Calculations on Ta2GaC MAX phase (P6_3/mmc) (-1.2% biaxial strain parallel to (0001)) with HISS+SOC yield a computed bandgap of 0.0 eV.
In the lab, Mg0.5Zn0.5O (alloy) shows a band gap of 4.5 eV (film, metastable solid solution). Calculations on magnesium zinc oxide (MgZnO2) (P-4m2) (+2% biaxial strain parallel to (001)) with SCAN yield a computed bandgap of 2.2 eV.
Calculations on LaGeTaO6 (P-31c) with evGW@r2SCAN yield a computed bandgap of 6.5 eV.
Calculations on Al4Se3S3 (Cm) (uniaxial strain ε = +1% along [001]) with EV93 yield a computed bandgap of 1.9 eV.